Relaxed structures from a DFT study of the etch step (*N)2(*NH)GeF + HF(g) + H2O(g) → (*N)2GeF2···*NH2 + H2O(g) (HF adding across the Ge-N back bond (to *NH), with H2O as the proton's relay; Ge in place of the reacting Si atom) on β-Si3N4(0001) with 6.0 NH2 and 6.0 NH per nm²

They can include metastable forms, forms that only their symmetry keeps from distorting, and reference structures, such as a clean host or a free molecule. Many lattices were held, and may come from another functional. Learned potentials proposed many of the starting structures, and made any amorphous part.

A slab (2 F, 1 Ge, 46 H, 68 N, 1 O and 44 Si atoms), relaxed in r2SCAN+rVV10 with the first 60 atoms held:
162
Lattice="13.1581 0 0 -6.5791 11.3953 0 0 0 25" pbc="T T F"
H 10.907 0.976 6
H 6.859 1.361 6
H 1.971 1.461 6
H 4.328 4.775 6
H 0.28 5.159 6
H 8.55 5.26 6
H -2.251 8.573 6
H 6.859 8.958 6
H 1.971 9.058 6
H 4.546 1.866 6.36
H -0.657 2.727 6.36
H 9.269 3.005 6.359
H -2.033 5.664 6.36
H 5.922 6.525 6.36
H 2.689 6.803 6.359
H 4.546 9.463 6.36
H -0.657 10.323 6.36
H -3.89 10.602 6.359
N 8.772 0 7.197
Si 10.487 0.212 7.197
Si 7.731 1.379 7.197
Si 1.52 2.207 7.197
N -0.203 2.392 7.197
N 4.609 2.426 7.197
N 8.752 2.779 7.197
N 2.193 3.798 7.197
Si 3.908 4.011 7.197
Si 1.152 5.177 7.197
Si 8.099 6.006 7.197
N -1.97 6.225 7.197
N 6.376 6.191 7.197
N 2.173 6.577 7.197
N -4.386 7.597 7.197
Si -2.672 7.809 7.197
Si 7.731 8.975 7.197
Si 1.52 9.804 7.197
N -0.203 9.989 7.197
N 4.609 10.023 7.197
N -4.406 10.375 7.197
N 4.386 0 8.649
N 10.985 1.02 8.649
N 1.97 1.372 8.649
N 6.783 1.406 8.649
Si 5.059 1.591 8.649
Si -1.152 2.42 8.649
Si 9.251 3.586 8.649
N -2.193 3.799 8.649
N 4.406 4.818 8.649
N 0.203 5.205 8.649
N 8.549 5.171 8.649
Si -1.52 5.389 8.649
Si 5.427 6.218 8.649
Si 2.672 7.384 8.649
N 4.386 7.597 8.649
N -2.173 8.617 8.649
N 1.97 8.969 8.649
N 6.782 9.003 8.649
Si 5.059 9.188 8.649
Si -1.152 10.017 8.649
Si -3.908 11.183 8.649
N 8.769 0.005 10.126
Si 10.49 0.2 10.102
Si 7.735 1.393 10.103
Si 1.506 2.212 10.086
N -0.221 2.397 10.107
N 4.616 2.416 10.094
N 8.76 2.793 10.095
N 2.192 3.801 10.143
Si 3.917 4.002 10.106
Si 1.159 5.193 10.105
Si 8.086 6.006 10.098
N -1.957 6.213 10.094
N 6.362 6.19 10.091
N 2.179 6.595 10.098
N -4.383 7.591 10.124
Si -2.665 7.8 10.104
Si 7.738 8.978 10.1
Si 1.506 9.81 10.099
N -0.218 9.989 10.092
N 4.62 10.014 10.093
N -4.388 10.371 10.087
N 1.982 1.346 11.492
Si 2.675 7.42 11.549
Si -3.9 11.167 11.549
N 10.979 1.002 11.557
N 6.787 1.425 11.554
Si 5.066 1.584 11.554
Si -1.178 2.402 11.567
Si 9.241 3.602 11.557
N 4.418 4.808 11.558
N 0.217 5.217 11.568
N 8.534 5.176 11.551
Si -1.508 5.391 11.556
Si 5.421 6.218 11.552
N 4.391 7.606 11.64
N -2.171 8.606 11.554
N 1.956 8.985 11.551
N 6.8 9.008 11.553
Si 5.085 9.193 11.556
Si -1.157 10.001 11.556
N -2.186 11.39 11.649
N -2.195 3.801 11.661
N 4.523 2.457 12.926
N 8.737 2.731 12.936
N 6.425 6.23 12.931
N -2.013 6.271 12.926
N 2.179 6.566 12.942
N -0.154 10.008 12.936
N 4.571 10.06 12.935
N -4.439 10.346 12.935
Si 10.471 0.228 13.029
Si 7.715 1.364 13.016
Ge 1.563 2.217 13.021
N -0.225 2.384 13
Si 3.925 4.058 13.039
Si 1.148 5.216 13.025
Si 8.119 6.022 13.003
Si -2.68 7.85 13.034
Si 7.723 8.968 13.028
Si 1.54 9.809 13.021
N 8.763 0.005 13.171
N 2.218 3.886 13.245
N -4.383 7.601 13.166
H 9.485 2.682 13.629
H -2.375 5.653 13.645
H 2.937 6.523 13.625
H 6.099 6.925 13.607
H 4.192 9.425 13.638
H -0.514 10.659 13.634
H 4.273 1.836 13.69
H -0.551 3.073 13.673
H -3.816 10.461 13.731
N 10.868 1.124 14.445
N 6.716 1.308 14.425
F 2.116 1.357 14.443
N 4.39 4.937 14.442
N 8.608 5.152 14.437
N 6.728 8.87 14.435
N 2.111 8.998 14.432
N 0.154 5.225 14.466
N -2.234 8.706 14.452
H 6.116 2.098 14.617
H 8.113 4.273 14.558
H 5.36 5.186 14.57
H -0.367 6.094 14.561
H 1.794 8.055 14.605
H -1.252 8.924 14.56
H 6.107 9.649 14.607
H 11.836 1.308 14.662
H 10.196 4.455 15.171
H 10.343 0.882 15.274
H 7.189 1.006 15.267
H -1.394 4.496 15.287
H 3.955 4.632 15.302
H 0.745 5.101 15.285
H 8.506 5.734 15.267
H -2.596 8.278 15.3
H 7.253 8.645 15.273
H 2.096 9.553 15.277
O -2.218 4.417 15.818
H -2.552 5.762 16.415
F -2.899 6.643 16.681

A slab (2 F, 1 Ge, 46 H, 68 N, 1 O and 44 Si atoms), relaxed in r2SCAN+rVV10 with the first 60 atoms held:
162
Lattice="13.1581 0 0 -6.5791 11.3953 0 0 0 25" pbc="T T F"
H 10.907 0.976 6
H 6.859 1.361 6
H 1.971 1.461 6
H 4.328 4.775 6
H 0.28 5.159 6
H 8.55 5.26 6
H -2.251 8.573 6
H 6.859 8.958 6
H 1.971 9.058 6
H 4.546 1.866 6.36
H -0.657 2.727 6.36
H 9.269 3.005 6.359
H -2.033 5.664 6.36
H 5.922 6.525 6.36
H 2.689 6.803 6.359
H 4.546 9.463 6.36
H -0.657 10.323 6.36
H -3.89 10.602 6.359
N 8.772 0 7.197
Si 10.487 0.212 7.197
Si 7.731 1.379 7.197
Si 1.52 2.207 7.197
N -0.203 2.392 7.197
N 4.609 2.426 7.197
N 8.752 2.779 7.197
N 2.193 3.798 7.197
Si 3.908 4.011 7.197
Si 1.152 5.177 7.197
Si 8.099 6.006 7.197
N -1.97 6.225 7.197
N 6.376 6.191 7.197
N 2.173 6.577 7.197
N -4.386 7.597 7.197
Si -2.672 7.809 7.197
Si 7.731 8.975 7.197
Si 1.52 9.804 7.197
N -0.203 9.989 7.197
N 4.609 10.023 7.197
N -4.406 10.375 7.197
N 4.386 0 8.649
N 10.985 1.02 8.649
N 1.97 1.372 8.649
N 6.783 1.406 8.649
Si 5.059 1.591 8.649
Si -1.152 2.42 8.649
Si 9.251 3.586 8.649
N -2.193 3.799 8.649
N 4.406 4.818 8.649
N 0.203 5.205 8.649
N 8.549 5.171 8.649
Si -1.52 5.389 8.649
Si 5.427 6.218 8.649
Si 2.672 7.384 8.649
N 4.386 7.597 8.649
N -2.173 8.617 8.649
N 1.97 8.969 8.649
N 6.782 9.003 8.649
Si 5.059 9.188 8.649
Si -1.152 10.017 8.649
Si -3.908 11.183 8.649
N 8.77 0.005 10.128
Si 10.49 0.201 10.101
Si 7.735 1.393 10.103
Si 1.507 2.212 10.085
N -0.221 2.395 10.105
N 4.618 2.415 10.094
N 8.759 2.794 10.095
N 2.193 3.801 10.138
Si 3.916 4.001 10.104
Si 1.158 5.193 10.108
Si 8.086 6.007 10.097
N -1.958 6.211 10.098
N 6.362 6.194 10.088
N 2.178 6.596 10.097
N -4.384 7.592 10.128
Si -2.664 7.798 10.105
Si 7.738 8.978 10.1
Si 1.505 9.81 10.1
N -0.219 9.987 10.093
N 4.621 10.016 10.093
N -4.387 10.37 10.086
N 1.981 1.343 11.49
Si 5.415 6.221 11.545
Si -3.899 11.167 11.547
N 10.983 1.005 11.559
N 6.788 1.421 11.555
Si 5.067 1.582 11.553
Si -1.172 2.407 11.567
Si 9.244 3.606 11.554
N 4.422 4.808 11.553
N 0.221 5.214 11.568
N 8.531 5.177 11.553
Si -1.502 5.389 11.562
Si 2.668 7.419 11.551
N 4.385 7.608 11.637
N -2.172 8.601 11.559
N 1.956 8.989 11.554
N 6.799 9.011 11.554
Si 5.082 9.192 11.555
Si -1.159 9.998 11.558
N -2.186 11.388 11.649
N -2.194 3.8 11.656
N 4.531 2.457 12.926
N 8.734 2.73 12.927
N 6.42 6.245 12.919
N -2.016 6.261 12.932
N 2.168 6.57 12.944
N -0.154 10.013 12.936
N 4.564 10.056 12.937
N -4.433 10.343 12.934
Si 10.469 0.228 13.02
Si 7.712 1.363 13.019
Ge 1.56 2.222 13.015
N -0.23 2.39 13.007
Si 3.927 4.058 13.034
Si 1.141 5.215 13.044
Si 8.11 6.028 12.998
Si -2.674 7.837 13.039
Si 7.725 8.968 13.027
Si 1.538 9.809 13.024
N 8.767 0.008 13.182
N 2.227 3.884 13.225
N -4.381 7.601 13.179
H 9.453 2.722 13.644
H -0.506 3.15 13.634
H 2.918 6.537 13.635
H 6.089 6.933 13.598
H 4.16 9.419 13.626
H -0.52 10.653 13.641
H 4.262 1.836 13.684
H -2.238 5.654 13.715
H -3.807 10.458 13.727
N 6.72 1.313 14.431
F 2.108 1.354 14.437
N 4.392 4.94 14.434
N 0.161 5.098 14.445
N 6.724 8.876 14.432
N 2.102 8.996 14.439
N 10.934 1.089 14.471
N 8.508 5.145 14.458
N -2.22 8.703 14.454
H 11.942 1.163 14.575
H 6.098 2.09 14.605
H 7.896 4.342 14.578
H 5.357 5.198 14.571
H 1.771 8.054 14.599
H -1.227 8.873 14.556
H 6.082 9.644 14.575
H -0.479 5.826 14.729
H 9.779 4.157 15.142
H 10.54 0.632 15.289
H 7.208 1.048 15.277
H 10.752 2.913 15.286
H 0.635 4.722 15.257
H 3.935 4.666 15.293
H 8.413 5.754 15.268
H -2.569 8.261 15.298
H 7.246 8.69 15.28
H 2.038 9.548 15.284
O 10.426 3.709 15.752
H -2.083 5.009 16.17
F -1.892 5.953 16.339

A slab (2 F, 1 Ge, 46 H, 68 N, 1 O and 44 Si atoms), relaxed in r2SCAN+rVV10 with the first 60 atoms held:
162
Lattice="13.1581 0 0 -6.5791 11.3953 0 0 0 25" pbc="T T F"
H 10.907 0.976 6
H 6.859 1.361 6
H 1.971 1.461 6
H 4.328 4.775 6
H 0.28 5.159 6
H 8.55 5.26 6
H -2.251 8.573 6
H 6.859 8.958 6
H 1.971 9.058 6
H 4.546 1.866 6.36
H -0.657 2.727 6.36
H 9.269 3.005 6.359
H -2.033 5.664 6.36
H 5.922 6.525 6.36
H 2.689 6.803 6.359
H 4.546 9.463 6.36
H -0.657 10.323 6.36
H -3.89 10.602 6.359
N 8.772 0 7.197
Si 10.487 0.212 7.197
Si 7.731 1.379 7.197
Si 1.52 2.207 7.197
N -0.203 2.392 7.197
N 4.609 2.426 7.197
N 8.752 2.779 7.197
N 2.193 3.798 7.197
Si 3.908 4.011 7.197
Si 1.152 5.177 7.197
Si 8.099 6.006 7.197
N -1.97 6.225 7.197
N 6.376 6.191 7.197
N 2.173 6.577 7.197
N -4.386 7.597 7.197
Si -2.672 7.809 7.197
Si 7.731 8.975 7.197
Si 1.52 9.804 7.197
N -0.203 9.989 7.197
N 4.609 10.023 7.197
N -4.406 10.375 7.197
N 4.386 0 8.649
N 10.985 1.02 8.649
N 1.97 1.372 8.649
N 6.783 1.406 8.649
Si 5.059 1.591 8.649
Si -1.152 2.42 8.649
Si 9.251 3.586 8.649
N -2.193 3.799 8.649
N 4.406 4.818 8.649
N 0.203 5.205 8.649
N 8.549 5.171 8.649
Si -1.52 5.389 8.649
Si 5.427 6.218 8.649
Si 2.672 7.384 8.649
N 4.386 7.597 8.649
N -2.173 8.617 8.649
N 1.97 8.969 8.649
N 6.782 9.003 8.649
Si 5.059 9.188 8.649
Si -1.152 10.017 8.649
Si -3.908 11.183 8.649
N 8.772 0.007 10.117
Si 10.489 0.205 10.101
Si 7.737 1.394 10.102
Si 1.504 2.214 10.085
N -0.222 2.396 10.106
N 4.618 2.412 10.096
N 8.758 2.798 10.097
N 2.192 3.8 10.137
Si 3.917 4.001 10.112
Si 1.157 5.192 10.109
Si 8.085 6.001 10.104
N -1.955 6.209 10.099
N 6.363 6.194 10.092
N 2.176 6.594 10.097
N -4.382 7.59 10.131
Si -2.66 7.793 10.104
Si 7.745 8.975 10.082
Si 1.509 9.811 10.103
N -0.217 9.983 10.093
N 4.619 10.018 10.089
N -4.388 10.369 10.085
N 1.975 1.345 11.494
Si 5.409 6.213 11.547
Si 2.666 7.423 11.545
N 6.793 9.012 11.535
Si 5.066 9.183 11.539
Si -3.892 11.181 11.537
N 10.993 0.991 11.562
N 6.796 1.414 11.555
Si 5.077 1.578 11.554
Si -1.174 2.402 11.571
Si 9.24 3.605 11.563
N 4.418 4.799 11.565
N 0.226 5.223 11.575
N 8.528 5.182 11.566
Si -1.499 5.385 11.566
N 4.383 7.604 11.608
N -2.173 8.595 11.561
N 1.96 8.994 11.557
Si -1.155 9.993 11.556
N -2.183 11.383 11.643
N 10.963 3.799 11.653
N 4.539 2.44 12.924
N 8.748 2.721 12.94
N -2.027 6.248 12.944
N 6.421 6.282 12.916
N 2.184 6.568 12.938
Si 7.77 8.957 12.935
N -0.167 9.991 12.942
N 4.589 10.04 12.94
N -4.424 10.344 12.927
Si 10.475 0.212 13.028
Si 7.728 1.349 13.02
Ge 1.565 2.231 13.023
N -0.226 2.397 13.007
Si 1.157 5.217 13.047
Si 8.098 6.01 13.033
Si -2.671 7.827 13.035
Si 1.524 9.8 13.048
Si 3.947 4.035 13.067
N 2.199 11.382 13.146
N 2.237 3.892 13.23
N -4.389 7.603 13.186
H 9.503 2.669 13.626
H -0.511 3.151 13.636
H -2.442 5.622 13.637
H -0.525 10.643 13.64
H 4.356 1.837 13.72
H 5.911 6.635 13.725
H 2.806 6.768 13.717
H 4.329 9.383 13.675
H -3.742 10.396 13.682
F 2.072 1.325 14.436
N 6.741 1.268 14.432
N 0.155 5.125 14.443
N 10.881 1.088 14.452
H 8.365 4.21 14.51
N 4.55 4.663 14.541
N 8.621 5.188 14.451
N -2.254 8.716 14.45
N 1.832 9.018 14.545
N 6.786 9.14 14.471
H 11.836 1.369 14.621
H 5.558 4.753 14.586
H -0.546 5.834 14.6
H 1.366 8.122 14.633
H 5.887 8.548 14.59
H -1.28 8.932 14.614
H 6.496 10.115 14.553
H 6.182 2.063 14.708
H 4.158 5.516 14.924
F 4.696 7.743 14.918
H 2.774 8.902 14.903
H 7.185 0.838 15.233
H 10.398 0.805 15.294
H 0.631 4.858 15.294
H 8.333 5.68 15.293
H -2.696 8.373 15.294
H 7.365 8.888 15.275
H 5.814 7.164 15.993
O 6.691 6.962 16.406
H 6.492 6.625 17.283

A slab (1 F, 1 Ge, 43 H, 68 N and 44 Si atoms), relaxed in r2SCAN+rVV10 with the first 60 atoms held:
157
Lattice="13.1581 0 0 -6.5791 11.3953 0 0 0 25" pbc="T T F"
H 10.907 0.976 6
H 6.859 1.361 6
H 1.971 1.461 6
H 4.328 4.775 6
H 0.28 5.159 6
H 8.55 5.26 6
H -2.251 8.573 6
H 6.859 8.958 6
H 1.971 9.058 6
H 4.546 1.866 6.36
H -0.657 2.727 6.36
H 9.269 3.005 6.359
H -2.033 5.664 6.36
H 5.922 6.525 6.36
H 2.689 6.803 6.359
H 4.546 9.463 6.36
H -0.657 10.323 6.36
H -3.89 10.602 6.359
N 8.772 0 7.197
Si 10.487 0.212 7.197
Si 7.731 1.379 7.197
Si 1.52 2.207 7.197
N -0.203 2.392 7.197
N 4.609 2.426 7.197
N 8.752 2.779 7.197
N 2.193 3.798 7.197
Si 3.908 4.011 7.197
Si 1.152 5.177 7.197
Si 8.099 6.006 7.197
N -1.97 6.225 7.197
N 6.376 6.191 7.197
N 2.173 6.577 7.197
N -4.386 7.597 7.197
Si -2.672 7.809 7.197
Si 7.731 8.975 7.197
Si 1.52 9.804 7.197
N -0.203 9.989 7.197
N 4.609 10.023 7.197
N -4.406 10.375 7.197
N 4.386 0 8.649
N 10.985 1.02 8.649
N 1.97 1.372 8.649
N 6.783 1.406 8.649
Si 5.059 1.591 8.649
Si -1.152 2.42 8.649
Si 9.251 3.586 8.649
N -2.193 3.799 8.649
N 4.406 4.818 8.649
N 0.203 5.205 8.649
N 8.549 5.171 8.649
Si -1.52 5.389 8.649
Si 5.427 6.218 8.649
Si 2.672 7.384 8.649
N 4.386 7.597 8.649
N -2.173 8.617 8.649
N 1.97 8.969 8.649
N 6.782 9.003 8.649
Si 5.059 9.188 8.649
Si -1.152 10.017 8.649
Si -3.908 11.183 8.649
N 8.769 0.005 10.126
Si 10.49 0.201 10.101
Si 7.736 1.394 10.102
Si 1.506 2.214 10.084
N -0.221 2.396 10.106
N 4.617 2.415 10.095
N 8.759 2.795 10.096
N 2.192 3.803 10.141
Si 3.916 4.002 10.106
Si 1.158 5.195 10.107
Si 8.086 6.005 10.1
N -1.957 6.213 10.094
N 6.362 6.192 10.091
N 2.181 6.594 10.097
N -4.384 7.592 10.127
Si -2.665 7.797 10.102
Si 7.738 8.977 10.099
Si 1.506 9.809 10.099
N -0.218 9.988 10.093
N 4.617 10.013 10.092
N -4.388 10.37 10.086
N 1.983 1.348 11.49
Si -3.9 11.171 11.545
N 10.981 1.003 11.558
N 6.789 1.424 11.556
Si 5.068 1.583 11.553
Si -1.176 2.406 11.567
Si 9.243 3.606 11.558
N 4.42 4.807 11.557
N 0.219 5.223 11.567
N 8.531 5.178 11.556
Si -1.506 5.392 11.56
Si 5.422 6.217 11.553
Si 2.672 7.415 11.553
N 4.389 7.603 11.642
N -2.173 8.603 11.553
N 1.956 8.983 11.552
N 6.796 9.009 11.55
Si 5.079 9.19 11.554
Si -1.159 9.999 11.557
N -2.194 3.803 11.651
N -2.186 11.389 11.651
N 4.529 2.456 12.927
N 8.748 2.728 12.936
N 6.426 6.23 12.933
N -2.024 6.262 12.933
N 2.172 6.566 12.947
N -0.157 10 12.938
N 4.564 10.056 12.934
N -4.446 10.353 12.931
Si 10.469 0.227 13.025
Si 7.719 1.365 13.016
Ge 1.557 2.223 13.017
N -0.231 2.391 13.005
Si 3.927 4.056 13.036
Si 1.139 5.213 13.039
Si 8.12 6.02 13.016
Si -2.686 7.84 13.025
Si 7.717 8.975 13.023
Si 1.537 9.805 13.02
N 8.762 0.001 13.174
N 2.224 3.887 13.238
N -4.39 7.611 13.178
H 9.504 2.676 13.622
H -0.518 3.14 13.639
H -2.445 5.63 13.616
H 2.929 6.523 13.631
H 6.086 6.912 13.613
H 4.179 9.42 13.632
H -0.519 10.649 13.636
H 4.274 1.834 13.688
H -3.829 10.484 13.727
N 10.874 1.114 14.449
N 6.72 1.314 14.429
F 2.111 1.357 14.441
N 4.399 4.929 14.442
N 0.128 5.115 14.43
N 8.681 5.186 14.42
N -2.236 8.718 14.438
N 6.717 8.895 14.43
N 2.099 8.993 14.438
H 11.849 1.325 14.615
H 6.13 2.115 14.609
H 8.378 4.231 14.555
H 5.375 5.151 14.578
H -0.567 5.834 14.577
H 1.783 8.047 14.601
H -1.254 8.882 14.608
H 6.097 9.679 14.584
H 10.416 0.78 15.287
H 7.216 1.045 15.269
H 3.95 4.627 15.297
H 0.603 4.86 15.286
H 8.638 5.718 15.279
H -2.723 8.446 15.282
H 7.224 8.673 15.277
H 2.057 9.547 15.283

A slab (2 F, 1 Ge, 46 H, 68 N, 1 O and 44 Si atoms), relaxed in r2SCAN+rVV10 with the first 60 atoms held:
162
Lattice="13.1581 0 0 -6.5791 11.3953 0 0 0 25" pbc="T T F"
H 10.907 0.976 6
H 6.859 1.361 6
H 1.971 1.461 6
H 4.328 4.775 6
H 0.28 5.159 6
H 8.55 5.26 6
H -2.251 8.573 6
H 6.859 8.958 6
H 1.971 9.058 6
H 4.546 1.866 6.36
H -0.657 2.727 6.36
H 9.269 3.005 6.359
H -2.033 5.664 6.36
H 5.922 6.525 6.36
H 2.689 6.803 6.359
H 4.546 9.463 6.36
H -0.657 10.323 6.36
H -3.89 10.602 6.359
N 8.772 0 7.197
Si 10.487 0.212 7.197
Si 7.731 1.379 7.197
Si 1.52 2.207 7.197
N -0.203 2.392 7.197
N 4.609 2.426 7.197
N 8.752 2.779 7.197
N 2.193 3.798 7.197
Si 3.908 4.011 7.197
Si 1.152 5.177 7.197
Si 8.099 6.006 7.197
N -1.97 6.225 7.197
N 6.376 6.191 7.197
N 2.173 6.577 7.197
N -4.386 7.597 7.197
Si -2.672 7.809 7.197
Si 7.731 8.975 7.197
Si 1.52 9.804 7.197
N -0.203 9.989 7.197
N 4.609 10.023 7.197
N -4.406 10.375 7.197
N 4.386 0 8.649
N 10.985 1.02 8.649
N 1.97 1.372 8.649
N 6.783 1.406 8.649
Si 5.059 1.591 8.649
Si -1.152 2.42 8.649
Si 9.251 3.586 8.649
N -2.193 3.799 8.649
N 4.406 4.818 8.649
N 0.203 5.205 8.649
N 8.549 5.171 8.649
Si -1.52 5.389 8.649
Si 5.427 6.218 8.649
Si 2.672 7.384 8.649
N 4.386 7.597 8.649
N -2.173 8.617 8.649
N 1.97 8.969 8.649
N 6.782 9.003 8.649
Si 5.059 9.188 8.649
Si -1.152 10.017 8.649
Si -3.908 11.183 8.649
N 8.772 0.003 10.122
Si 10.489 0.202 10.102
Si 7.738 1.393 10.103
Si 1.504 2.214 10.084
N -0.222 2.393 10.105
N 4.621 2.417 10.096
N 8.76 2.795 10.096
N 2.193 3.8 10.138
Si 3.918 4.002 10.111
Si 1.158 5.192 10.107
Si 8.085 6.002 10.104
N -1.958 6.21 10.096
N 6.361 6.198 10.097
N 2.177 6.594 10.095
N 8.773 7.593 10.133
Si -2.662 7.795 10.103
Si 7.742 8.978 10.088
Si 1.508 9.807 10.103
N -0.216 9.984 10.089
N 4.619 10.012 10.093
N -4.385 10.368 10.082
N 1.978 1.341 11.488
Si 5.066 9.181 11.548
Si -3.878 11.183 11.526
N 10.994 0.987 11.564
N 6.8 1.421 11.557
Si 5.082 1.588 11.554
Si -1.174 2.399 11.569
Si 9.242 3.603 11.562
N 10.963 3.795 11.649
N 4.417 4.805 11.565
N 0.217 5.215 11.564
N 8.534 5.181 11.561
Si -1.506 5.382 11.559
Si 5.414 6.214 11.56
Si 2.658 7.415 11.553
N 4.379 7.601 11.636
N -2.169 8.598 11.556
N 1.95 8.985 11.558
N 6.795 9.025 11.55
Si -1.153 9.997 11.552
N -2.173 11.392 11.633
N 4.541 2.456 12.924
N 8.754 2.721 12.939
N -2.026 6.247 12.936
N 6.425 6.253 12.926
N 2.17 6.548 12.938
N -0.165 9.998 12.934
N -4.384 10.344 12.916
Si 10.468 0.222 13.033
Si 7.727 1.355 13.024
Ge 1.561 2.212 13.021
N -0.229 2.384 13.005
Si 1.14 5.196 13.036
Si 8.107 6.009 13.028
Si -2.666 7.826 13.029
Si 7.788 8.973 12.952
Si 1.524 9.797 13.048
N 4.567 10.029 12.957
Si 3.935 4.051 13.057
N 2.225 3.871 13.23
N -4.383 7.605 13.184
N 2.191 11.383 13.161
H 9.499 2.68 13.636
H -0.512 3.135 13.639
H -2.441 5.621 13.628
H 2.926 6.511 13.623
H 4.094 9.388 13.598
H -0.534 10.625 13.647
H 4.372 1.848 13.719
H -3.693 10.393 13.662
H 5.999 6.646 13.77
H 6.005 9.818 14.207
F 2.077 1.323 14.442
N 6.733 1.298 14.434
N 0.129 5.097 14.426
N 8.652 5.191 14.443
N -2.232 8.708 14.446
N 10.888 1.093 14.457
H 8.352 4.229 14.538
N 4.346 4.88 14.486
N 1.956 8.995 14.483
N 6.81 9.212 14.451
H 11.861 1.334 14.583
H -0.553 5.824 14.586
H 1.771 8.009 14.578
H -1.248 8.883 14.609
H 6.209 2.127 14.683
H 5.206 5.315 14.776
H 6.395 8.302 14.941
H 7.377 9.713 15.132
H 7.197 0.914 15.247
H 2.622 9.325 15.173
H 10.505 0.676 15.298
H 0.602 4.83 15.28
H 3.705 4.778 15.259
H 8.441 5.707 15.291
H -2.682 8.372 15.288
F 5.781 7.225 15.514
H 4.781 8.368 16.101
O 4.302 9.207 16.329
H 4.208 9.187 17.284

A slab (2 F, 1 Ge, 46 H, 68 N, 1 O and 44 Si atoms), relaxed in r2SCAN+rVV10 with the first 60 atoms held:
162
Lattice="13.1581 0 0 -6.5791 11.3953 0 0 0 25" pbc="T T F"
H 10.907 0.976 6
H 6.859 1.361 6
H 1.971 1.461 6
H 4.328 4.775 6
H 0.28 5.159 6
H 8.55 5.26 6
H -2.251 8.573 6
H 6.859 8.958 6
H 1.971 9.058 6
H 4.546 1.866 6.36
H -0.657 2.727 6.36
H 9.269 3.005 6.359
H -2.033 5.664 6.36
H 5.922 6.525 6.36
H 2.689 6.803 6.359
H 4.546 9.463 6.36
H -0.657 10.323 6.36
H -3.89 10.602 6.359
N 8.772 0 7.197
Si 10.487 0.212 7.197
Si 7.731 1.379 7.197
Si 1.52 2.207 7.197
N -0.203 2.392 7.197
N 4.609 2.426 7.197
N 8.752 2.779 7.197
N 2.193 3.798 7.197
Si 3.908 4.011 7.197
Si 1.152 5.177 7.197
Si 8.099 6.006 7.197
N -1.97 6.225 7.197
N 6.376 6.191 7.197
N 2.173 6.577 7.197
N -4.386 7.597 7.197
Si -2.672 7.809 7.197
Si 7.731 8.975 7.197
Si 1.52 9.804 7.197
N -0.203 9.989 7.197
N 4.609 10.023 7.197
N -4.406 10.375 7.197
N 4.386 0 8.649
N 10.985 1.02 8.649
N 1.97 1.372 8.649
N 6.783 1.406 8.649
Si 5.059 1.591 8.649
Si -1.152 2.42 8.649
Si 9.251 3.586 8.649
N -2.193 3.799 8.649
N 4.406 4.818 8.649
N 0.203 5.205 8.649
N 8.549 5.171 8.649
Si -1.52 5.389 8.649
Si 5.427 6.218 8.649
Si 2.672 7.384 8.649
N 4.386 7.597 8.649
N -2.173 8.617 8.649
N 1.97 8.969 8.649
N 6.782 9.003 8.649
Si 5.059 9.188 8.649
Si -1.152 10.017 8.649
Si -3.908 11.183 8.649
N 8.768 0.005 10.114
Si 10.487 0.202 10.1
Si 7.739 1.393 10.1
Si 1.502 2.213 10.085
N -0.223 2.396 10.109
N 4.617 2.415 10.096
N 8.758 2.796 10.096
N 2.191 3.802 10.144
Si 3.912 3.998 10.091
Si 1.154 5.196 10.11
Si 8.089 6.002 10.103
N -1.954 6.21 10.097
N 6.363 6.187 10.09
N 2.181 6.592 10.099
N 8.775 7.588 10.12
Si -2.665 7.795 10.102
Si 7.739 8.974 10.101
Si 1.507 9.809 10.104
N -0.219 9.985 10.094
N 4.618 10.016 10.093
N -4.39 10.372 10.086
N 1.987 1.354 11.494
Si 5.077 1.571 11.547
N 4.422 4.809 11.546
Si 5.421 6.232 11.544
Si 5.087 9.19 11.55
Si -3.9 11.171 11.543
N 10.973 1.002 11.557
N 6.791 1.424 11.552
Si -1.186 2.402 11.568
Si 9.234 3.603 11.564
N 0.22 5.21 11.574
N 8.515 5.173 11.564
Si -1.508 5.39 11.567
Si 2.67 7.424 11.552
N 4.39 7.607 11.619
N -2.182 8.601 11.554
N 1.96 8.991 11.555
N 6.802 8.999 11.551
Si -1.16 9.99 11.559
N -2.186 11.386 11.648
N 10.957 3.802 11.657
N 4.538 2.449 12.93
N 8.736 2.724 12.944
N 6.398 6.227 12.948
N -2.03 6.262 12.938
N 2.192 6.549 12.932
N -0.165 9.985 12.939
N 4.58 10.059 12.925
N -4.455 10.368 12.929
Si 10.468 0.216 13.026
Si 7.723 1.345 13.014
Ge 1.538 2.209 13.023
N -0.243 2.385 13.013
Si 3.891 4.019 12.962
Si 1.14 5.227 13.048
Si 8.106 6.02 13.025
Si -2.7 7.839 13.028
Si 7.719 8.984 13.036
Si 1.528 9.798 13.046
N 2.191 11.387 13.133
N 8.753 7.607 13.155
N 2.22 3.881 13.257
H 9.494 2.665 13.627
H -2.449 5.638 13.631
H 6.039 6.908 13.622
H 4.249 1.815 13.669
H -0.531 3.129 13.651
H -3.845 10.498 13.732
H -0.536 10.613 13.65
H 2.731 6.813 13.759
H 4.602 9.471 13.751
N 6.73 1.252 14.425
F 2.12 1.365 14.449
H 5.586 4.854 14.386
N 0.139 5.135 14.442
N 8.643 5.19 14.437
N -2.274 8.72 14.441
N 10.858 1.089 14.46
H 8.39 4.212 14.506
N 4.566 4.775 14.465
N 1.822 9.019 14.543
N 6.77 8.971 14.456
H -0.572 5.84 14.575
H 11.824 1.307 14.656
H 6.168 2.045 14.693
H 4.246 5.828 14.739
H 1.277 8.173 14.666
H -1.304 8.9 14.653
H 6.353 9.828 14.788
H 2.763 8.794 14.851
F 4.022 7.087 15.124
H 7.18 0.83 15.227
H 6.984 8.336 15.215
H 10.361 0.779 15.285
H 4.332 4.186 15.263
H 0.616 4.907 15.304
H 8.397 5.681 15.291
H -2.806 8.488 15.268
H 5.399 6.957 15.998
O 6.276 6.701 16.386
H 6.171 6.815 17.334
